DFT results

α-quartz SiO2(0001) with a geminal silanol density of 9.7 × 10^14 OH/cm², etch step (*O)2Si(OH)2 + HCl(g) → (*O)2SiCl(OH) + H2O(g) (HCl replacing OH), 1.44 nm² surface cell by RPBE//r2SCAN+rVV10 (remark: r2SCAN+rVV10 missed its lab check on barriers; the saddle may be that of another motion) => energy barrier from the adsorbed state 1.30 eV, E_TS − E_separated reactants 1.28 eV, E_TS − E_products(ads) 1.03 eV
fluorinated monoclinic HfO2(001), with 7.6 bridging F per nm², etch step *HfF2 + HF(g) → *HfF2-F + H (on 1 O) (HF splitting its H-F bond), 1.06 nm² surface cell by r2SCAN+rVV10 (remark: not checked against measurements; no saddle was found; the surface is metastable, as it has a lower form) => energy barrier from the start of the reaction path 0.00 eV
H-terminated Ge(001)-(2×1) except at the reaction site, reaction Si3H8(g) → SiH(SiH3)2* + H* (dissociative adsorption) at the two atoms of one dimer (bare Ge and bare Ge), 2.56 nm² surface cell by r2SCAN+rVV10 (remark: this method missed its lab check on barriers) => energy barrier measured from the adsorbed state 0.51 eV, E_TS − E(separated reactants) -0.08 eV, backward reaction barrier 1.93 eV, overall reaction barrier, maximum energy rise from any state to a subsequent state 0.51 eV
SnO2 (rutile, P4₂/mnm, clean (110) surface), ligand transfer O* + SOCl2 → O-SOCl* + Cl*, which hands Cl to a top Sn atom (originally bonded to 5 O), 1.29 nm² surface cell by HSE06-D3(BJ)//r2SCAN+rVV10 (remark: not checked against measurements; a barrierless path may exist; a lower path may exist; sensitive to the slab's thickness) => energy barrier from the adsorbed state 0.10 eV, E_TS − E_separated reactants -0.91 eV, backward reaction barrier 2.17 eV
bare tungsten(110), reaction imidazole → C3H3N2* + H* (by C-H scission), 1.13 nm² supercell by r2SCAN+rVV10 (remark: this method missed its lab check on barriers; a lower path may exist) => reaction barrier from the adsorbed state 1.02 eV, energy of the transition state with respect to the separated reactants -1.83 eV
pristine TiN(100), reaction [C6H6N]* + Zr(NMe2)4 → NMe2* + [C6H6N]Zr(NMe2)3 (Zr(NMe2)4 = tetrakis(dimethylamido)zirconium) at a full inhibitor layer of aniline (bound by aniline → C6H6N* + ½ H2; 4.5 per nm²), 1.78 nm² supercell by r2SCAN+rVV10 (remark: not checked against measurements; from a constrained structure, not a true saddle; its electronic state is in doubt) => reaction barrier from the adsorbed state 4.01 eV
biaxially strained (−3.0%) clean Si(001)-(2×1), reaction GeH4(g) → GeH3* + H* (dissociative adsorption) at the two atoms of one dimer (bare Si and bare Si), 2.22 nm² surface cell by RPBE//r2SCAN+rVV10 (remark: r2SCAN+rVV10 missed its lab check on barriers) => energy barrier measured from the adsorbed state 0.42 eV, E_TS − E(separated reactants) 0.39 eV, backward reaction barrier 2.10 eV
LaF3(0001) slab, ligand transfer F* + SiCl4 → Cl* + SiFCl3, which hands Cl to a top La atom (originally bonded to 9 F), 1.33 nm² surface cell by r2SCAN+rVV10 (remark: this method missed its lab check on barriers; other bonds change too) => energy barrier from the adsorbed state 0.37 eV, E_TS − E_separated reactants -0.26 eV, E_TS − E_products(ads) 1.09 eV, maximum energy climb along the path through desorption, from any state to a later one 0.65 eV
a-Si2N2O with NH2, OH and NH surface densities of 1.7, 3.4 and 3.4 nm⁻², reaction Ru(tmm)(CO)3 → RuC7H6O3* (in which the surface's Si-N bond parts; Ru(tmm)(CO)3 = tricarbonyl(trimethylenemethane)ruthenium), 1.18 nm² supercell by ωB97M-V//r2SCAN+rVV10 (remark: r2SCAN+rVV10 missed its lab check on barriers; its edge-sharing tetrahedra may be unusually reactive; one patch of a glass that a learned potential made; the slab has a lower form) => reaction barrier from the adsorbed state 2.41 eV, energy of the transition state with respect to the separated reactants 1.64 eV
H-terminated Si0.75Ge0.25(001)-(2×1), pseudomorphically strained to Si (−1.0%), reaction Ge2H6(g) + H* → GeH3* + GeH4(g) (exchange with a surface group; the molecule's Ge atom gives one of its own H atoms to the leaving group, and takes the surface's) at a surface Si atom, 2.36 nm² surface cell by rev-vdW-DF2//r2SCAN+rVV10 (remark: not checked against measurements; one random arrangement of the alloy; the saddle covers only part of the step) => energy barrier measured from the adsorbed state 1.47 eV, E_TS − E(separated reactants) 1.13 eV, barrier for the back reaction of the adsorbed products 1.44 eV, overall barrier height, largest energy difference between any state and a later, higher one, counting desorption 1.47 eV
β-ZrF4(100) decorated with a single ZrF4 unit, ligand transfer F* + Hacac → acac* + HF, which hands acac to the added Zr atom (originally bonded to 6 F), 1.54 nm² surface cell by rev-vdW-DF2//r2SCAN+rVV10 (remark: r2SCAN+rVV10 missed its lab check on barriers; a higher saddle may lie on the way; a lower path may exist; a surface atom is also pulled from its site; the barrier may be largely the molecule's release from another site; the saddle may be that of another motion) => energy barrier from the adsorbed state 0.44 eV, E_TS − E_separated reactants -0.85 eV, E_TS − E_products(ads) 0.34 eV, maximum energy climb along the path through desorption, from any state to a later one 0.70 eV
borophosphosilicate glass (Si28B6P4O75, B:P:Si = 3:2:14), reaction P-O + NH3 → P-NH2 + H-O of one molecule with one P-O bond, at the bond giving the lowest saddle point located by r2SCAN+rVV10 (remark: barely checked against measurements; the glass is a bond-switching model; probably about 0.2 eV too low, to judge by coupled cluster on molecules; includes the molecule's move from another atom, where it may react more easily) => activation energy E_a from the lowest-energy pre-reaction state at the bond 1.94 eV
otherwise H-passivated 4H-SiC(000-1) surface with bilayer-high steps, reaction SiH4(g) → SiH3* + H* (dissociative adsorption; SiH3 goes to the C atom and H to the Si atom) at an atom of a step's edge and a top atom bonded to it (bare Si and bare C), 2.62 nm² surface cell by ωB97M-V//r2SCAN+rVV10 (remark: r2SCAN+rVV10 missed its lab check on barriers) => energy barrier measured from the adsorbed state 0.20 eV, E_TS − E(separated reactants) -0.20 eV, backward reaction barrier 3.06 eV, overall reaction barrier, maximum energy rise from any state to a subsequent state 0.20 eV
clean GaN(10-10), with one Al atom in the nearest like top site that isn't bonded to the site, reaction NH3(g) → NH2* + H* (dissociative adsorption; NH2 goes to the Ga atom and H to the N atom) at two bonded surface atoms (bare Ga and bare N), 1.32 nm² cell by ωB97M-V//r2SCAN+rVV10 (remark: r2SCAN+rVV10 missed its lab check on barriers; a higher saddle may lie on the way; the adsorbed state is at another site) => energy barrier measured from the adsorbed state 1.26 eV
fluorinated wurtzite ZnO(0001), with 5.6 bridging F per nm², etch step *ZnF2 + HCl(g) → *ZnF2-Cl + H (on 1 F) (HCl splitting its H-Cl bond), 1.08 nm² surface cell by r2SCAN+rVV10 (remark: not checked against measurements; no saddle was found; the polar slab has an unscreened field) => activation energy E_a referenced to the path's starting point 0.00 eV
(0001)-oriented α-Al2O3 with a hydroxylated surface, 15.3 bridge-bonded OH per nm², reaction O-H* + Si(OEt)4 → O-Si(OEt)3* + EtOH (first ligand exchange), 1.37 nm² surface cell by ωB97M-V//r2SCAN+rVV10 (remark: r2SCAN+rVV10 missed its lab check on barriers; a lower path may exist; the saddle covers only part of the step) => energy barrier measured from the adsorbed state 0.89 eV, E_TS − E(separated reactants) -0.25 eV, barrier for the back reaction of the adsorbed products 1.37 eV, overall barrier height, largest energy difference between any state and a later, higher one, counting desorption 0.89 eV
F-covered monoclinic ZrO2(-111), 18.0 F atoms/nm², ligand transfer F* + Ga(NMe2)3 → NMe2* + GaF(NMe2)2, which hands NMe2 to a top Zr atom (originally bonded to 5 F and 3 O), 1.33 nm² surface cell by r2SCAN+rVV10 (remark: this method missed its lab check on barriers; a higher saddle may lie on the way; a lower path may exist; the starting site has a lower form; the surface is metastable, as it has a lower form) => energy barrier from the adsorbed state 0.64 eV, E_TS − E_separated reactants -0.51 eV, E_TS − E_products(ads) 0.72 eV, maximum energy climb along the path through desorption, from any state to a later one 1.63 eV
Si0.5Ge0.5(100)-(2×1) with one H per dimer atom, etch step (*Ge)GeF3 + HF(g) + H2O(g) → *GeH + GeF4(g) + H2O(g) (HF breaking the last Ge-Ge back bond, with H2O as the proton's relay; once the site has reacted with 2 HF), 1.22 nm² surface cell by r2SCAN+rVV10 (remark: this method missed its lab check on barriers; one random arrangement of the alloy) => energy barrier from the adsorbed state 1.97 eV, E_TS − E_separated reactants 0.95 eV, E_TS − E_products(ads) 0.85 eV
bare ruthenium(0001), reaction C2H3O2* + H2 → AcOH + H* at a full inhibitor layer of acetic acid (bound by AcOH → C2H3O2* + ½ H2; 7.6 per nm²), 1.57 nm² supercell by RPBE//r2SCAN+rVV10 (remark: r2SCAN+rVV10 missed its lab check on layers' densities and losses; includes a rearrangement of the surface) => reaction barrier from the adsorbed state 1.10 eV
otherwise H-covered Si(001)-2×1, with one Sb atom just under the site, reaction Cl* + H* → HCl(g) (recombinative desorption) at the two atoms of one dimer (Si-Cl and Si-H), 2.36 nm² cell by HSE06-D3(BJ)//r2SCAN+rVV10 (remark: r2SCAN+rVV10 missed its lab check on barriers) => activation energy E_a 2.00 eV, barrier for the back reaction of the adsorbed products 0.23 eV, overall barrier height, largest energy difference between any state and a later, higher one, counting desorption 2.00 eV
amorphous TiO2 with 4.1 OH/nm², reaction O-H* + MoO2(acac)2 → O-MoO2(acac)* + Hacac (MoO2(acac)2 = bis(acetylacetonato)dioxomolybdenum), 1.46 nm² supercell by optB88-vdW//r2SCAN+rVV10 (remark: r2SCAN+rVV10 missed its lab check on barriers; a lower path may exist; a lower, reacted state exists; one patch of a glass that a learned potential made; the saddle may be that of another motion) => reaction barrier from the adsorbed state 0.84 eV
amorphous Si3N4 with 4.3 NH2 and 4.3 NH per nm², reaction C3H7Cl2Si* + H2O → C3H8Cl2OSi + H* at a full inhibitor layer of trichloro(propyl)silane (bound by Si(nPr)Cl3 + H* → SiC3H7Cl2* + HCl; 2.6 per nm²), 1.16 nm² cell by ωB97M-V//r2SCAN+rVV10 (remark: r2SCAN+rVV10 missed its lab check on layers' densities and losses; a higher saddle may lie on the way; its edge-sharing tetrahedra may be unusually reactive; one patch of a glass that a learned potential made; the slab has a lower form) => reaction barrier from the adsorbed state 1.29 eV, energy of the transition state with respect to the separated reactants 0.92 eV
amorphous WO3 with 4.1 × 10¹⁴ OH/cm² (model of W native oxide), reaction Hf(NO3)4 → Hf(NO3)3* + NO3*, 1.46 nm² supercell by ωB97M-V//r2SCAN+rVV10 (remark: r2SCAN+rVV10 missed its lab check on barriers; one patch of a glass that a learned potential made; the saddle covers only part of the step) => reaction barrier from the adsorbed state 0.66 eV, energy of the transition state with respect to the separated reactants -0.79 eV
a-MgAl2O4, reaction Al-O + H2O → Al-OH + H-O of one molecule with one Al-O bond, one site chosen for a low-lying TS, bond length 1.84 Å, attacked Al neighbors: 5 O, leaving O neighbors: 2 Al + 1 Mg, angles to the bond: 94°, 141° by r2SCAN+rVV10 (remark: barely checked against measurements; a learned potential made the glass; other bonds change too; probably about 0.2 eV too low, to judge by coupled cluster on molecules; the search is unsure in glasses with a metal; includes the molecule's move from another atom, where it may react more easily; leaves out any barrier to the bond's final parting) => activation energy E_a from the lowest-energy pre-reaction state at the bond 0.52 eV